Calculated properties

formula & case & functional & remark & log10 of the prefactor of the reaction from the adsorbed state in s⁻¹ at 250 °C & lg(k/s⁻¹) for the reaction starting from the adsorbed state, 250 °C \\
\hline
a-SiO2 with a surface OH coverage of 4.1 per nm² & reaction O-[C3H9Si]* + Ru(EtCp)2 → O-Ru(EtCp)* + [C3H9Si]EtCp (Ru(EtCp)2 = bis(ethylcyclopentadienyl)ruthenium) at a full inhibitor layer of (dimethylamino)trimethylsilane (bound by SiMe3(NMe2) + H* → SiC3H9* + C2H7N; 2.8 per nm²), less one molecule per cell,, 1.45 nm² cell, gas at 10 Pa & transition-state theory on r2SCAN+rVV10 & not checked against measurements; a higher saddle may lie on the way; from a constrained structure, not a true saddle; one patch of a glass that a learned potential made; the slab has a lower form; with estimated vibrations & 11.1 & -26.5 \\